| Formula | Space group | Functional | Volume dependence of the magnetic moment, ∂ln m/∂ln V | Bulk modulus under hydrostatic loading [GPa] |
|---|---|---|---|---|
| Sn$_4$Cu$_3$O$_{12}$ | Im$\bar{3}$, #204 | r2SCAN meta-GGA | 0.04 | 204 |